Simulation summary

1. Sc2Te3 (space group #70), +1% biaxial strain parallel to (100): HSE06 longest distance from Te to its first shell of neighbours 2.971 Å, strain normal to the (100) plane -0.643 %
2. WPd4Ag (space group #47): EAM (force field) shear modulus (Hill average) 28.95 GPa, Young's modulus (Hill average) 81.94 GPa, Poisson's ratio (Hill average) 0.415, longitudinal speed of sound in a polycrystal 3.978 km/s, transverse speed of sound in a polycrystal 1.517 km/s, elastic Debye temperature 204.2 K